Computed values

[HSE06 ΔSCF on r2SCAN geometries] m-ZrO2, Nb_Zr-Cl_O pair, charge -2, on the O site with 3 Zr at 2.05 to 2.16 Å, atom: Cl with 3 Zr at 2.45 to 3.27 Å, 1 Nb at 2.46 Å and 8 O at 2.67 to 3.14 Å, part of the defect (remark: such values missed their lab check, which had only other elements): core-level Cl 2p binding-energy shift (relative to Cl on O's site at charge +1) = -1.03 eV
[PBEsol ΔSCF on r2SCAN geometries] zinc-blende ZnSe (F-43m), Cl on Se's site next to N on Se's site, charge 0, atom: Cl with 4 Zn at 2.52 to 3.16 Å, part of the defect (remark: such values missed their lab check, which had only other elements): core-level Cl 2p binding-energy shift (relative to Cl on Se's site at charge +1) = -0.40 eV
[HSE06 ΔSCF on r2SCAN geometries] 2H-WS2 (#194), Ta_W-Cl_S pair, 2H polytype, at the measured lattice, charge 0, atom: Cl with 2 W at 2.47 Å, 1 Ta at 2.50 Å and 4 S at 3.14 to 3.17 Å, part of the defect (remark: such values missed their lab check, which had only other elements): core-level Cl 2p binding-energy shift (relative to Cl on S's site at charge +1) = -0.60 eV